| Crystal | Case | Functional | Remark | Result |
|---|---|---|---|---|
| gas-phase protolysis TaH3Cp2 + CH3OH → TaH3(CH3O)Cp + CpH | - | r2SCAN-D4//ωB97X-D3(BJ) | the same calculation in ωB97M-V missed its lab check on activation energies | enthalpy of activation at 298 K (singlet pathway, from separated reactants) 111.0 kJ/mol |
| protolytic elimination of CH4 from Si(CH3)4 + PH3 to form CH3Si(CH3)2PH2 in the gas phase | - | CCSD(T)//ωB97X-D3(BJ) | the same calculation in ωB97M-V missed its lab check on activation energies | enthalpy of activation at 298 K (singlet pathway, from separated reactants) 291.4 kJ/mol |
| the gas-phase protolysis Pt(MeCp)(CH3)3 + CH3C(O)OH → Pt(CH3C(O)O)(CH3)3 + MeCpH | MeCpH: 1-methylcyclopentadiene | ωB97M-V//ωB97X-D3(BJ) | this method missed its lab check on activation energies; part of the path wasn't followed, so the barrier may be higher | enthalpy of activation at 298 K (singlet pathway, from separated reactants) 73.6 kJ/mol |
| gas-phase abstraction Cu(hfac)(cod) + H → Cu(cyclo[CH2CH2CHCHCH2CHCHCH])(hfac) + H2 | cod: 1,5-cyclooctadiene, hfac: hexafluoroacetylacetonate | r2SCAN-D4//ωB97X-D3(BJ) | the same calculation in ωB97M-V missed its lab check on activation energies | ΔH‡(298 K) relative to separated reactants on the doublet surface -16.7 kJ/mol |
| protolytic elimination of CH4 from In(CH3)(OH)2 + H2O to form In(OH)3 in the gas phase | - | PBE0-D3(BJ)//ωB97X-D3(BJ) | the same calculation in ωB97M-V missed its lab check on activation energies | enthalpy of activation at 298 K (singlet pathway, from separated reactants) 71.9 kJ/mol |
| oxygen atom transfer between Ru(CO)3 and N2O to give RuO(CO)3 and N2 in the gas phase | - | PW6B95-D3(BJ)//ωB97X-D3(BJ) | the same calculation in ωB97M-V missed its lab check on activation energies; spin-contaminated; a far lower saddle may exist | enthalpy of activation at 298 K (singlet pathway, from separated reactants) 9.9 kJ/mol |
| the gas-phase protolysis AlH(CH3)2 + H2 → AlH2(CH3) + CH4 | - | PBE0-D3(BJ)//ωB97X-D3(BJ) | the same calculation in ωB97M-V missed its lab check on activation energies | enthalpy of activation at 298 K (singlet pathway, from separated reactants) 92.4 kJ/mol |
| the gas-phase protolysis MoH2(O)Cl2 + H2 → MoH3(O)Cl + HCl | - | r2SCAN-D4//ωB97X-D3(BJ) (ωB97X-V for some structures) | the same calculation in ωB97M-V missed its lab check on activation energies | enthalpy of activation at 298 K (singlet pathway, from separated reactants) 115.4 kJ/mol |
| ligand redistribution NiCl2(g) + SiH(CH3)3(g) → NiHCl(g) + SiCl(CH3)3(g) | - | ωB97M-V//ωB97X-D3(BJ) | not checked against measurements | H(TS) − H(separated reactants) at 298 K on the triplet (S = 1) surface 30.9 kJ/mol |
| protolytic elimination of H2 from SiH2Cl2 + CH3CH2OH to form SiHCl2OCH2CH3 in the gas phase | - | PBE0-D3(BJ)//ωB97X-D3(BJ) | the same calculation in ωB97M-V missed its lab check on activation energies | enthalpy of activation at 298 K (singlet pathway, from separated reactants) 95.8 kJ/mol |
| gas-phase abstraction Rh(MeCp)(chd) + Cl → Rh(cyclo[CH2CHCHCHCHCH])(MeCp) + HCl | chd: 1,3-cyclohexadiene | r2SCAN-D4//ωB97X-D3(BJ) | the same calculation in ωB97M-V missed its lab check on activation energies; the saddle lies below the separated products | ΔH‡(298 K) relative to separated reactants on the doublet surface -108.4 kJ/mol |
| ligand redistribution HfHCl3(g) + SiH4(g) → HfH2Cl2(g) + SiH3Cl(g) | - | ωB97M-V//ωB97X-D3(BJ) | not checked against measurements; the saddle lies below the separated products | enthalpy of activation at 298 K (singlet pathway, from separated reactants) 102.6 kJ/mol |